## InGaZnO$_{4}$ in a low-density amorphous state at 5.24 g/cm³, 24 Ga atoms, no defects, quench #7
HSE06 on r2SCAN geometries results
remark: such values missed their lab check; a learned potential made the glass
⁷¹Ga C_Q magnitude averaged over all sites: 18.2 MHz
⟨abs(C_Q)⟩ of ⁷¹Ga over the 22 sites with 4 Ga–O bonds each: 18.3 MHz